Calculated properties

tetragonal PtAgCuAl₉ in P4mm, tetragonal; r2SCAN; lattice constant a 2.813 Å; lattice constant c 23.33 Å
monoclinic W₃Mo in C2/m, monoclinic, Nb-for-Mo substitution, 1 in 8; r2SCAN; lattice constant a 10.50 Å; lattice constant b 8.961 Å; lattice constant c 2.747 Å; mean distance from the doped site to its 8 nearest neighbours 2.760 Å; change in volume per atom 0.388 %
Si6CGe5 in Pm; r2SCAN; lattice constant a 6.561 Å; lattice constant b 3.789 Å; lattice constant c 9.265 Å
niobium gallium carbide MAX phase in P6₃/mmc, hexagonal, Se-for-C substitution, 1 in 8; r2SCAN; lattice constant a 3.190 Å; lattice constant c 13.59 Å; mean distance from the doped site to its 6 nearest neighbours 2.427 Å; change in volume per atom 3.633 %
triclinic Gd₂V₂O₇ in P-1, triclinic; PBEsol (remark: not the ground state); lattice constant a 6.698 Å; lattice constant b 6.794 Å; lattice constant c 6.885 Å
trigonal Hf₃Sn₂S₂Se₈ in P-3m1, trigonal, Ga-for-Sn substitution, 1 in 6; r2SCAN+D3(BJ); lattice constant a 3.724 Å; lattice constant c 30.81 Å; mean distance from the doped site to its 6 nearest neighbours 2.567 Å; change in volume per atom -1.167 %
monoclinic InGa₃Al₂As₆ in C2, monoclinic; r2SCAN; lattice constant a 12.82 Å; lattice constant b 5.743 Å; lattice constant c 8.120 Å
tetragonal Ag₆SiSO₈ in I4₁/amd, tetragonal, Zr-for-Ag substitution (5-fold site), 1 in 12; r2SCAN; lattice constant a 6.893 Å; lattice constant c 18.89 Å; mean distance from the doped site to its 2 nearest neighbours 1.988 Å; change in volume per atom 3.300 %
tetragonal V₅MoSi₂ in P-4m2, tetragonal, Ti-for-vanadium substitution (site 1 of 2), 1 in 20; r2SCAN; lattice constant a 4.719 Å; lattice constant c 4.735 Å; mean distance from the doped site to its 14 nearest neighbours 2.766 Å; change in volume per atom 0.798 %
rhombohedral SnSb₂Te₄ in R-3m, rhombohedral, Ga-for-Sn substitution, 25% Ga; r2SCAN+rVV10; lattice constant a 4.300 Å; lattice constant c 41.68 Å; mean distance from the doped site to its 6 nearest neighbours 3.039 Å; change in volume per atom -2.515 %
monoclinic Ga₃AlP₃As in Pm, monoclinic; r2SCAN; lattice constant a 6.400 Å; lattice constant b 3.886 Å; lattice constant c 6.725 Å; density 4.011 g/cm³; mean distance to the nearest neighbour 2.371 Å; β of the conventional cell 90.01 °
tetragonal LaCuIrGe₂ in I-4m2, tetragonal, Co-for-Ir substitution, 1 in 5; r2SCAN; lattice constant a 4.234 Å; lattice constant c 10.32 Å; mean distance from the doped site to its 4 nearest neighbours 2.438 Å; change in volume per atom -0.542 %